Computed values

Within B3LYP, InSe in R3m (-0.75% biaxial strain in the (0001) plane) is found to have a calculated band-gap energy of 1.4 eV. As measured, unstrained InSe (γ, R3m) has a band gap of 1.25 eV (single crystal, 298 K, PL peak energy, exfoliated multilayer flake about 20 nm thick, photoluminescence).

VGaTe4 in P2/m, No. 10 was studied in DFT (LDA), where its magnetic moment equals 0.0 Bohr magnetons per atom.

Within DFT-PBE, CoB in Pnma (+1.2% uniaxial strain along [010]) (remark: doubtful) is found to have an electronic density of states near the Fermi level (within about 0.2 eV) of 0.198 states/eV per atom.

ZnCd2Se3 in P3m1, No. 156 ((11-20) biaxial strain, ε = -1.5%) was studied in PET-OMAD-S (machine-learned potential), where its strain energy equals 2.791 meV atom⁻¹ and its average in-plane normal stress (+ tensile, − compressive) equals -1.132 GPa.